Simulation summary

rhombohedral NaScAg2Cl6 (#146), under 6 GPa pressure | PET-MAD-S 1.6 (machine-learned potential) | volume per atom 20.9 Å³/atom
tetragonal SrMgTi2N4 (#99) | DFT-PBEsol | harmonic mean of the directional hole effective masses 0.356 m₀
tetragonal TaNbPt (#129) | MS-B86bl | formation energy -0.45 eV/atom
monoclinic Ba2Os3O8 (#12) | MS-B86bl | average DOS within approximately ±0.4 eV of the Fermi level 0.569 states/eV per atom
monoclinic Ga2Sc2Se3Te3 (#10) | rVV10 | lowest zone-centre optic mode frequency (negative when imaginary) -89.78 cm^-1
tetragonal Y2MnZn4Ga3 (#115) | PET-OMat-S (machine-learned potential) (remark: without LO-TO splitting) | highest phonon wavenumber at q = 0 (without LO–TO splitting) 251 cm^-1
monoclinic Ag5Te2Cl (#12) | DFT-PBEsol (remark: doubtful: it relaxed to a cell whose proportions differ from the given one's by over 8%) | formation energy -0.07 eV/atom
Hf2SnO (Fdd2), at 4 GPa | MS-PBEl | average DOS within approximately ±0.2 eV of the Fermi level 0.267 states/eV per atom
C10H6S2 (P-1), on the lattice of C10H6Se2 | M05-2X | theoretical Eg 5.71 eV
tetragonal Na5CuO2Te (#123) | DFT-HSE06 | formation energy -1.14 eV/atom
rhombohedral Cd3MgS2Te2 (#160) | DFT-r2SCAN | K0 47 GPa
monoclinic B5P2AsSb2 (#5) | AFQMC | cohesive energy (E_coh) 4.635 eV/atom
monoclinic C7H3AtN4 (#4), under 1.5 GPa pressure | RS-DDH | theoretical Eg 3.88 eV
monoclinic Cd6S2SeTe3 (#8), +2% (001) biaxial strain | Stillinger-Weber (force field) | volume per atom 30.4 Å³/atom
hexagonal Sr2NiSi3 (#189) | PET-OMat-S (machine-learned potential) | shear modulus (VRH average) 28.39 GPa | modulus of elasticity (Hill average) 72.16 GPa | c11 79.65 GPa | c12 32.82 GPa | c13 29.73 GPa | c33 141.6 GPa
stannite-type CCdTS | DFT (LDA) | formation energy -0.52 eV/atom
tetragonal Pt5FeZn4 (#123) | DFT-r2SCAN | formation energy -0.56 eV/atom
rhombohedral Mn2CrSnS6 (#146) | DFT-PBEsol | volume per atom 17.7 Å³/atom
trigonal Ag3RhCo6 (#156) | DFT-HSE06 | average DOS within approximately ±0.2 eV of the Fermi level 0.322 states/eV per atom | spin polarization near EF -16.62 % | maximum site-projected spin moment 2.319 μB
orthorhombic Rb2Ag2HfO4 (#21) | rMS-RPBEl | formation energy -1.36 eV/atom
Sn3SeTe2 (I4/mmm) | WC | formation energy -0.32 eV/atom
cubic V4N (#221), -0.5% (110) biaxial strain | r²SCAN+rVV10 | volume per atom 11.9 Å³/atom
YInHf2O7 (Imma) | DFT-HSE06 | volume per atom 12.7 Å³/atom
monoclinic Cu2Co2TeO6 (#12) | MACE-MPA-0 (machine-learned potential) (remark: without LO-TO splitting) | highest phonon wavenumber at q = 0 (without LO–TO splitting) 589 cm^-1